{"formula": "InGaZnO4 in the amorphous phase", "case": "Zn atom (bonded to 5 O; 3.00 Å from the defect) at an O vacancy holding one H (charge -1; as H on metal; the missing O was bonded to 1 In and 3 Zn; nearest metals In at 1.4 Å, Zn at 2.2 Å, Zn at 2.4 Å, Zn at 3.0 Å and In at 3.2 Å)", "xc": "HSE06 on r2SCAN geometries", "remark": "such values missed their lab check; a learned potential made the glass; metals trap two of the electrons, and in HSE06 such forms are almost never as stable as charge +1; includes a lasting rearrangement of the glass", "⁶⁷Zn C_Q [MHz]": 35.9}